With ωB97M-V//ωB97X-D3(BJ), we obtain for the gas-phase ion-pair formation e⁻ + SiI(OMe)3 → Si(OMe)3⁺ + I⁻ + e⁻ (remark: not checked against measurements) a thermochemical reaction threshold ΔE(0 K) of 6.65 eV. Calculations on the gas-phase DEA reaction CH2FCF3 + e⁻ → CF3CH2 + F⁻ (parent molecule: 1,1,1,2-tetrafluoroethane) with ωB97M-V//ωB97X-D3(BJ) (remark: not checked against measurements) yield a thermochemical reaction threshold ΔE(0 K) of 1.39 eV. With PBE0-D3(BJ)//ωB97X-D3(BJ), we obtain for the gas-phase electron-impact dissociative ionization e + GeH(CF3) → GeH⁺ + CF3 + 2e (remark: not checked against measurements) a thermochemical reaction threshold ΔE(0 K) of 10.40 eV. Calculations on the gas-phase ion-pair formation e⁻ + MoH(CO)2 → Mo(CO)2⁺ + H⁻ + e⁻ with ωB97M-V//ωB97X-D3(BJ) (remark: not checked against measurements) yield a thermochemical reaction threshold ΔE(0 K) of 8.71 eV. With B2GP-PLYP-D3(BJ)//ωB97X-D3(BJ), we obtain for the gas-phase ion-pair formation e⁻ + CHI2 → CHI⁺ + I⁻ + e⁻ (remark: not checked against measurements) a thermochemical reaction threshold ΔE(0 K) of 8.10 eV. With PBE0-D3(BJ)//ωB97X-D3(BJ), we obtain for the gas-phase ion-pair formation e⁻ + Ge(allyl)Me3 → Ge(allyl)Me2⁺ + CH3⁻ + e⁻ (remark: not checked against measurements) a thermochemical reaction threshold ΔE(0 K) of 9.41 eV. Calculations on the gas-phase dissociative ionization e⁻ + MoMe(CO)2 → Mo(CO)2 + CH3⁺ + 2 e⁻ with PBE0-D3(BJ)//ωB97X-D3(BJ) (remark: not checked against measurements; a ground state's spin is unsure) yield a thermochemical reaction threshold ΔE(0 K) of 12.52 eV. Calculations on the gas-phase ion-pair formation e⁻ + 2-C4F8 → CF3CFCFCF2⁺ + F⁻ + e⁻ (parent molecule: (E)-octafluoro-2-butene) with ωB97M-V//ωB97X-D3(BJ) (remark: not checked against measurements) yield a thermochemical reaction threshold ΔE(0 K) of 9.88 eV.